Computed values

Compound  Symmetry  System  Method  Remark  Result
HgSe  Pmn21  (110) surface, 7.8 Å film  sX-LDA  -  CBM depth below vacuum 4.73 eV
Sr2NbN3  C2/c  -  rev-vdW-DF2  doubtful: it includes the strain energy of another functional's geometry  E_f -1.19 eV/atom
RuRh2  P-3m1  (11-20) surface, thickness t = 4.0 Å  BLYP  -  work function 3.88 eV
PdAu4Ag4  I4/mmm  (100) surface, thickness t = 8.6 Å  MS0  -  computed band gap 0.00 eV
BeZnTe2  Cm  (010) surface, thickness t = 6.2 Å  HISS  -  computed band gap 2.41 eV
MgV4AlC2  P-6m2  neutral Al-on-vanadium antisite (Al_V) (site 1 of 2), 32-site supercell, all Δμ = 0 relative to the elemental phases  DFT-PBEsol  -  defect formation enthalpy ΔH_f 1.59 eV
HfZr2TiN4  P-6m2  (11-20) surface, 4.6 Å film  DFT-PBEsol  -  work function 3.64 eV
Ag3SbSe3  R-3  P at the Sb position (PSb), substituted fraction x = 1/4  DFT (LDA)  doubtful: it includes the strain energy of another functional's geometry  substitution energy 1.47 eV